Calculated properties

Si5C3Ge2 in Imm2 | r2SCAN (remark: doubtful: it includes the strain energy of another functional's geometry) | formation energy 0.55 eV per atom
ordered Ga0.5Al0.5P0.5Sb0.5 in Pmm2 | PBE | formation energy -0.30 eV per atom
δ-NbN | r2SCAN (remark: doubtful: it includes the strain energy of another functional's geometry) | formation energy -1.11 eV per atom [measured: NbN (phase not stated): formation enthalpy -56.2 kcal/mol (298 K)]
Ni8PI in P-4 | LDA (remark: doubtful: it includes the strain energy of another functional's geometry) | formation energy 0.09 eV per atom